{"formula": "ZrCl4 on Ge(100)-(2×1) with each dimer atom capped by a single H", "case": "non-dissociative adsorption, θ = 0.78 nm⁻²", "xc": "rev-vdW-DF2//r2SCAN+rVV10", "remark": "not checked against measurements", "E_ads (negative for stable adsorption) [eV]": -0.48}
{"formula": "free pair of neutral krypton and cesium atoms", "case": "lowest-energy state found, with respect to the isolated atoms", "xc": "scalar-relativistic MP2", "remark": "not checked against measurements", "E_int at R = 0.4 Å [eV]": 5375.4, "E_int at R = 0.45 Å [eV]": 3823.5, "E_int at R = 0.5 Å [eV]": 2823.4, "E_int at R = 0.6 Å [eV]": 1651.7, "E_int at R = 0.7 Å [eV]": 996.4, "E_int at R = 0.8 Å [eV]": 610.4}
{"formula": "gaseous Ni(MeCp)2", "xc": "PBE0-D3(BJ)", "shortest Ni-C bond length (center to ligand) [Å]": 2.175, "max. Ni-C bond length (central atom to ligand) [Å]": 2.187, "intrinsic atomic orbital charge on the central Ni [e]": 1.16, "Bader charge of the central Ni atom [e]": 0.84}
{"formula": "non-crystalline InGaZnO4", "case": "O atom (bonded to 1 In and 2 Ga; 3.07 Å from the defect) at an O vacancy (charge +2; the missing O was bonded to 2 In and 1 Ga; nearest metals In at 2.3 Å, In at 2.5 Å, Ga at 3.0 Å, In at 3.2 Å and Ga at 3.4 Å)", "xc": "r2SCAN", "remark": "such values missed their lab check; a learned potential made the glass", "electric quadrupole coupling constant C_Q of the O-17 nucleus [MHz]": 5.68, "quadrupolar asymmetry": 0.74}
{"formula": "amorphous Si3N4 with 4.3 NH2 and 4.3 NH per nm²", "case": "reaction N-H* + MoCl5 → N-MoCl4* + HCl at a full inhibitor layer of dichlorodimethylsilane (bound by SiMe2Cl2 + H* → SiC2H6Cl* + HCl; 2.6 per nm²), 1.16 nm² cell, gas at 10 Pa", "xc": "transition-state theory on optB88-vdW//r2SCAN+rVV10", "remark": "not checked against measurements; from a constrained structure, not a true saddle; its edge-sharing tetrahedra may be unusually reactive; its electronic state is in doubt; one patch of a glass that a learned potential made; the slab has a lower form; with estimated vibrations", "E_a(from adsorbed state, 400 °C) in the Arrhenius rate law [eV]": 1.01, "log10 k_fwd (k_fwd in s⁻¹, adsorbed reactant) at 400 °C": 3.1}
{"formula": "clean anatase TiO2(101) surface", "case": "F atom (bonded to Ti of the surface) of reacted MoF6 (split into F5Mo (on O and Ti) and F (on Ti)), adsorbate coverage of 0.86 per nm²", "xc": "PBEsol ΔSCF on r2SCAN+rVV10 geometries", "remark": "its lab check passed, but had no case like this; other products may be lower", "F 1s XPS peak position on a binding-energy scale zeroed at the adsorbate-free surface's vacuum level and calibrated with one measured line [eV]": 689.43}
{"formula": "Ti(OMe)4 adsorbed on bare Co(0001)", "case": "non-dissociative adsorption, θ = 0.68 nm⁻²", "xc": "vdW-DF2", "remark": "the same calculation in r2SCAN+rVV10 missed its lab check; counts from the monomer, though the vapour can be largely dimers", "E_ads (negative for stable adsorption) [eV]": -0.75}
{"formula": "OH-terminated amorphous HfO2 (6.7 OH nm⁻²)", "case": "reaction O-H* + HfCp(OMe)3 → O-Hf(C5H5)(OMe)2* + MeOH (HfCp(OMe)3 = (cyclopentadienyl)trimethoxohafnium), 1.19 nm² surface unit cell", "xc": "r2SCAN+rVV10", "remark": "includes a surface proton's move; one patch of a glass that a learned potential made", "interatomic distance across the newly formed Hf–O bond in the relaxed product [Å]": 2.01}
{"formula": "gaseous MoCpCl⁺", "case": "quartet, cation of: chloro(cyclopentadienyl)molybdenum", "xc": "PBE0-D3(BJ)//ωB97X-D3(BJ)", "remark": "the doublet is spin-contaminated, so the true gap may differ much", "electronic energy difference E(doublet) − E(quartet) [eV]": 0.55}
{"formula": "reaction 3 Mo(PF3)6(g) + SiH4(g) → Mo3Si(s) + 18 PF3(g) + 2 H2(g)", "xc": "ωB97M(2) with measured sublimation enthalpies and rev-vdW-DF2's formation energy of the solid", "remark": "the same calculation in ωB97M-V missed its lab check", "Δ_rH(298 K) [eV]": 7.60}
{"formula": "amorphous In-Ga oxide (In:Ga = 1:2)", "case": "In atom (bonded to 6 O; to 5 O without the defect; 3.14 Å from the defect) at interstitial H (charge +1; as a hydroxyl; nearest metals Ga at 2.5 Å, In at 2.6 Å, In at 2.6 Å, In at 2.9 Å and In at 2.9 Å)", "xc": "r2SCAN", "remark": "not checked against measurements; a learned potential made the glass; includes a lasting rearrangement of the glass; without the cell's charged background, about 0.2 eV higher per unit of positive charge; with the core hole its sign may differ", "initial-state In 1s core-level binding energy shift relative to the In average in the defect-free film [eV]": -0.06, "initial-state ΔBE(In 1s) vs. the same atom without the defect [eV]": 0.13}
{"formula": "H/Si(100)-p(2×2) (single adatom, clean surface with buckled dimers)", "xc": "r2SCAN+rVV10", "closest Si separation at the energetically most favourable adsorption site [Å]": 1.49, "adsorption height at the most stable site, measured from the clean surface's topmost atom [Å]": 1.13, "q_Bader at the most stable adsorption site [e]": -0.66, "absolute Hirshfeld spin moment of the adatom at its most stable site [Bohr magnetons]": 0.00}
{"formula": "product complex for the gas-phase ligand-exchange reaction Al(CH3)2Cl + AlH3 → AlH(CH3)2 + AlH2Cl", "case": "spin multiplicity 1", "xc": "ωB97M-V//ωB97X-D3(BJ)", "remark": "not checked against measurements", "H(298 K) − ΣH(free reactants, 298 K) [kJ/mol]": -121.8}
{"formula": "OH-terminated α-cristobalite SiO2(101) bearing 4.9 single Si–OH groups per square nanometer", "case": "Hf atom (in C8H14HfNO; bonded to O, N and 5 C, and to O of the surface) of the adsorbed product of the step O-Hf(C5H5)(NMe2)2* + MeOH → O-Hf(C5H5)(NMe2)(OMe)* + HNMe2 (earlier: HfCp(NMe2)3 binds at O-H and loses NMe2 as HNMe2), adsorbate coverage of 0.61 per nm²", "xc": "r2SCAN+rVV10", "remark": "the product may have lower forms", "d(Hf–O) [Å]": 1.95, "d(Hf–N) [Å]": 2.02, "distance from Hf to its nearest bonded C neighbour [Å]": 2.49, "distance from Hf to its farthest bonded C neighbor [Å]": 2.54, "interatomic distance of the Hf-O bond (adsorbate to substrate) [Å]": 1.96, "height relative to the topmost heavy atom of the surface before adsorption [Å]": 1.6}
{"formula": "bare TiN(100) compared with a-Si3N4 terminated by 4.3 NH2 and 4.3 NH groups per nm²", "case": "initial uptake of tricarbonyl(trimethylenemethane)ruthenium after the inhibitor acetylacetone (enol) (100 Pa; a full layer wherever it stays), precursor gas at 10 Pa", "xc": "transition-state theory on optB88-vdW//r2SCAN+rVV10 (no better than guessing on published processes)", "remark": "r2SCAN+rVV10 missed its lab check on sticking probabilities; first steps on ideal surfaces, not a film's selectivity; one patch of a glass that a learned potential made; the slab has a lower form; this approach missed its lab check on selectivity; uptake on TiN(100) may be too low", "base-10 logarithm of the TiN(100)-to-Si3N4 uptake rate ratio at 150 °C": -20.4, "base-10 logarithm of the TiN(100)-to-Si3N4 uptake rate ratio at 250 °C": -16.9, "base-10 logarithm of the TiN(100)-to-Si3N4 uptake rate ratio at 350 °C": -14.6}
{"formula": "Br-substituted NiAl(110) (one Al replaced in the terminating Al/Ni plane)", "case": "Br does not stay on-site when relaxed", "xc": "r2SCAN+rVV10 on rescaled rev-vdW-DF2 geometries", "remark": "the same calculation in rev-vdW-DF2 missed its lab check on pure metals; metastable, as the impurity lies lower away from the site", "substitution energy ΔE_sub (Br source: HBr gas minus 0.5 H2, Al sink: solid Al) [eV]": 0.98, "segregation energy relative to the equivalent site 4.2 Å below the surface (negative if this site is favored) [eV]": -3.98}
{"formula": "CoSi2", "sg": "Fm-3m", "case": "off-center Ti on Co's site", "xc": "RPBE + defect scattering theory", "remark": "not checked against measurements", "dρ_0/dc (c → 0) [μΩ cm per at.%]": 17.4}
{"formula": "fluorine adatom on silicon-precovered rhodium (111) (15.9 × 10¹⁴ Si atoms/cm²)", "case": "1.01 nm² surface supercell", "xc": "rev-vdW-DF2", "net QTAIM charge on the adsorbate [e]": -0.87, "change in work function due to adsorption [eV]": 0.10, "highest harmonic vibrational frequency of the adsorbate [cm⁻¹]": 608}
{"formula": "Al3Lu", "sg": "Pm-3m", "case": "random vacancies on the Al sublattice, concentration 8% on the aluminum sublattice, 5.8 per 100 sites overall, frozen ions, orientationally averaged", "xc": "PBEsol + Kubo-Greenwood", "remark": "not checked against measurements", "residual (zero-temperature) resistivity [μΩ·cm]": 66.9, "ρ_res/c (c = defect concentration) [μΩ cm per % of sites]": 12}
{"formula": "free pair of neutral cobalt and yttrium atoms", "case": "head-on impact, CM-frame energies, lowest electronic state obtained", "xc": "scalar-relativistic CCSD(T)", "remark": "not checked against measurements", "distance of closest approach at 100 eV [Å]": 0.996, "distance of closest approach at 300 eV [Å]": 0.796, "distance of closest approach at 1000 eV [Å]": 0.592, "distance of closest approach at 3000 eV [Å]": 0.4113}
{"formula": "bare RuAl (110) substrate", "case": "surface Al atom (bonded to 6 Ru and 4 Al, and to C of the adsorbate; level with the adsorbate-free surface's top heavy atom) beside reacted GaMe3 (split into CH3Ga (on Ru), CH3 (on Ru) and CH3 (on Al and Ru)), adsorbate coverage of 1.00 per nm²", "xc": "PBEsol ΔSCF on r2SCAN+rVV10 geometries", "remark": "its lab check passed, but had no case like this; other products may be lower", "Al 2p3/2 CLS relative to the substrate component [eV]": 0.55}
{"formula": "gas-phase reaction e + C2HCl3 → CHCl⁺ + CCl2 + 2e", "case": "parent molecule: trichloroethylene", "xc": "ωB97M-V//ωB97X-D3(BJ)", "E_th (thermochemical, 0 K) [eV]": 14.83}
{"formula": "TiO2 in the rutile structure with Ti partially replaced by Y and P (1 and 1, respectively, in 8 formula units)", "case": "lowest-energy configuration found, relaxed to zero stress, space group P1, parent rutile axes with a ≤ b", "xc": "r2SCAN+rVV10", "remark": "not checked against measurements; the cell is polar, so this may be a frozen ferroelectric's response; undoped rutile TiO2 comes out much too soft; includes local shifts around the defects", "polarization estimated from nominal ionic charges [μC/cm²]": 32.8}
{"formula": "clean Ru(0001)", "case": "surface Ru atom (bonded to 9 Ru, and to Hf of the adsorbate; level with the adsorbate-free surface's top heavy atom) beside intact adsorbed HfF4, adsorbate coverage of 0.99 per nm²", "xc": "RPBE ΔSCF on r2SCAN+rVV10 geometries", "remark": "its lab check passed, but had no case like this", "Ru 3d5/2 core-level binding energy relative to E_F (calibrated against one experimental peak) [eV]": 279.51, "Ru 3d5/2 CLS relative to the substrate component [eV]": -0.48}